DFT results

## low quartz (silicon dioxide), B at an interstitial site (B_i), lowest-energy configuration for each charge state
DD-r²SCAN results
remark: not checked against measurements
relaxation volume ΔV_rel of the -1 charge state, Fermi energy at the valence band edge: 29.6 Å³
relaxation volume in charge state -1 with the Fermi level at the conduction band minimum: 9.0 Å³
linear strain dependence of the formation energy under in-plane biaxial tension on (001), defect charge -1, Fermi level pinned at the valence band edge: -147 meV/%
dE_f/dε for uniaxial stress ∥ [100] (ε > 0 in tension, q = -1, E_F = E_VBM, min. over orientations): -103 meV/%
formation energy change per unit tensile strain under [100] uniaxial stress, highest value over orientations, q = -1, E_F at the valence band maximum: -42 meV/%

## diamond cubic Si (Fd-3m), Cr on Si's site, in its lowest form at each charge
DD-r²SCAN results
Ω_rel at q = 0: 4.3 Å³
formation energy sensitivity to equibiaxial tensile strain in the (001) plane for the defect with charge 0, ∂E_form/∂ε: -34 meV/%
strain derivative of the defect formation energy under uniaxial tension along [110], charge state 0: -16 meV/%

## β-gallia (C2/m, no. 12), Rh substituting for Ga (Rh_Ga), lowest-energy configuration for each charge state
HSE06 results
remark: not checked against measurements
relaxation volume ΔV_rel of the +2 charge state, Fermi energy at the valence band edge: 1.9 Å³
relaxation volume in charge state +2 with the Fermi level at the conduction band minimum: 16.7 Å³

## magnesia, C–vacancy defect pair (C_O–V_O), most stable configuration on the diffusion path
HSE06 results
remark: not checked against measurements
Ω_rel at q = 0: 9.8 Å³

## zinc-blende GaAs (F-43m), Sn on Ga's site next to a vacancy of Ga, in the lowest form on its migration path
r2SCAN results
remark: a rival form or path lies close; this method missed its lab check
relaxation volume ΔV_rel of the -2 charge state, Fermi energy at the valence band edge: -4.8 Å³
relaxation volume in charge state -2 with the Fermi level at the conduction band minimum: -40.3 Å³

## indium gallium zinc oxide (P2/m, no. 10), Ag substituting for Ga (Ag_Ga), ordered cations, ground-state configuration in each charge state
HSEsol results
remark: not checked against measurements
Ω_rel at q = 0: 6.1 Å³
formation energy sensitivity to equibiaxial tensile strain in the (001) plane for the defect with charge 0, ∂E_form/∂ε: -165 meV/%
strain derivative of the defect formation energy under uniaxial tension along [100], charge state 0: -45 meV/%

## moly disilicide (I4/mmm, no. 139), P at an interstitial site (P_i)
r2SCAN results
point-defect relaxation volume from a 225-site supercell calculation: 17.7 Å³
distance from the point-defect atom to the closest silicon atom: 2.18 Å
Bader charge of the P defect atom: -2.32 e

## tantalum metal (Im-3m, no. 229), Co substitutional (Co_Ta)
r2SCAN results
remark: it's magnetic in only some functionals
point-defect relaxation volume from a 216-site supercell calculation: -7.0 Å³
distance from the point-defect atom to the closest tantalum atom: 2.79 Å
Bader charge of the Co defect atom: -0.81 e
on-site magnetic moment of the Co point defect, component along the net moment of the supercell: 1.40 Bohr magnetons

## 4H-SiC (P63mc), Ni on Si's site, in its lowest form at each charge
r2SCAN results
remark: not checked against measurements
relaxation volume ΔV_rel of the -1 charge state, Fermi energy at the valence band edge: 2.8 Å³
relaxation volume in charge state -1 with the Fermi level at the conduction band minimum: 2.5 Å³
linear strain dependence of the formation energy under in-plane biaxial tension on (001), defect charge -1, Fermi level pinned at the valence band edge: -36 meV/%
dE_f/dε (uniaxial stress ∥ [100], tensile ε > 0, q = -1, E_F = E_VBM): -15 meV/%

## rutile SnO2 (P42/mnm), C on O's site, in its lowest form at each charge
DD-r²SCAN results
remark: not checked against measurements
relaxation volume ΔV_rel of the -1 charge state, Fermi energy at the valence band edge: 7.9 Å³
relaxation volume in charge state -1 with the Fermi level at the conduction band minimum: -0.7 Å³

## monoclinic HfO2 (P21/c), W on Hf's site, in its lowest form at each charge
r2SCAN results
remark: not checked against measurements
relaxation volume ΔV_rel of the +2 charge state, Fermi energy at the valence band edge: -5.7 Å³
relaxation volume in charge state +2 with the Fermi level at the conduction band minimum: -3.9 Å³
linear strain dependence of the formation energy under in-plane biaxial tension on (001), defect charge +2, Fermi level pinned at the valence band edge: 139 meV/%
dE_f/dε (uniaxial stress ∥ [100], tensile ε > 0, q = +2, E_F = E_VBM): 104 meV/%

## trinickel aluminide (Pm-3m, no. 221), F at a vacancy trap on the Ni sublattice, F with 1 Al and 2 Ni neighbors
r2SCAN results
remark: run without spin, though r2SCAN would give the crystal moments; rough, from a coarse k-mesh
V_rel: 3.5 Å³

## copper dialuminide (I4/mcm, no. 140), Ar at a vacancy trap on the Cu sublattice, Ar coordinated by 11 Al and 3 Cu, one Al atom displaced from its own site onto the Cu sublattice
r2SCAN results
remark: rough, from a coarse k-mesh
V_rel: 24.2 Å³

## wurtzite GaN (P63mc), interstitial Fe, in its lowest form at each charge
HSE06 results
remark: not checked against measurements
relaxation volume ΔV_rel of the +1 charge state, Fermi energy at the valence band edge: 11.5 Å³
relaxation volume in charge state +1 with the Fermi level at the conduction band minimum: 17.6 Å³
linear strain dependence of the formation energy under in-plane biaxial tension on (001), defect charge +1, Fermi level pinned at the valence band edge: -274 meV/%
dE_f/dε (uniaxial stress ∥ [100], tensile ε > 0, q = +1, E_F = E_VBM): -93 meV/%

## platinum monosilicide (Pnma, no. 62), antisite Si on the Pt sublattice (Si_Pt)
PBEsol results
remark: the crystal distorts easily, so it may depend on the cell
point-defect relaxation volume from a 192-site supercell calculation: 3.2 Å³
distance from the point-defect atom to the closest silicon atom: 2.36 Å
displacement of the Si defect atom from its site center: 0.24 Å
Bader charge of the Si defect atom: 0.31 e

## beta-Si3N4 (P63/m), C on N's site next to interstitial H, in its lowest form at each charge
DD-r²SCAN results
remark: the pair may not be bound; not checked against measurements
relaxation volume ΔV_rel of the +2 charge state, Fermi energy at the valence band edge: 4.1 Å³
relaxation volume in charge state +2 with the Fermi level at the conduction band minimum: 8.6 Å³
linear strain dependence of the formation energy under in-plane biaxial tension on (001), defect charge +2, Fermi level pinned at the valence band edge: -334 meV/%
dE_f/dε (uniaxial stress ∥ [100], tensile ε > 0, q = +2, E_F = E_VBM): -96 meV/%